According to DFT-r2SCAN, ZrTiIr₂As₂ (space group Pm) has an As 4s electron count per atom (filled states) of 1.6, a VBM-referenced center of mass of the occupied As 4s partial DOS of -11.73 eV, an As 4p electron count per atom (filled states) of 3.7 and a VBM-referenced center of mass of the occupied As 4p partial DOS of -3.93 eV.
At the r2SCAN+rVV10 level, BaSrZnGa (space group R3m) shows a Ga 4p electron count per atom (filled states) of 3.6 and an EF-referenced center of mass of the occupied Ga 4p partial DOS of -1.60 eV.
At the DFT-r2SCAN level, La4SnGeN (space group Cmcm) shows a N 2p electron count per atom (filled states) of 3.8 and an EF-referenced center of mass of the occupied N 2p partial DOS of -3.32 eV.
According to r2SCAN+U, La₄CuMn₃O₁₂ (space group P1̄) has a Mn 3d electron count per atom (filled states) of 4.9, an EF-referenced center of mass of the occupied Mn 3d partial DOS of -4.57 eV, an O 2p electron count per atom (filled states) of 4.9 and an EF-referenced center of mass of the occupied O 2p partial DOS of -3.79 eV.